Computed values

formula, space group, system, method, remark, energy of formation [eV]
Cd6ZnS4Se3, R3m, "neutral Cd vacancy (site 4 of 6), 42-atom cell, from the pure elements", rVV10, doubtful: it includes the strain energy of another functional's geometry, 3.5
phosphorus, "Amm2, orthorhombic", "neutral vacancy (V_P) (site 4 of 4), relative to the pure elements, supercell of 24 atoms", SevenNet-l3i5+D3(BJ) (machine-learned potential), doubtful: it relaxed to a cell whose proportions differ from the given one's by over 8%, 1.3
InGa2P2Sb, Cm, "neutral P-on-In antisite, 36-atom cell, from the pure elements", vdW-DF-cx, doubtful: it includes the strain energy of another functional's geometry, 2.0
Cu2LaMgSi2, "C2/m, monoclinic", "neutral vacancy on the La sublattice (V_La), relative to the pure elements, supercell of 24 atoms", r2SCAN+rVV10+SOC, doubtful: it includes the strain energy of another functional's geometry, 5.0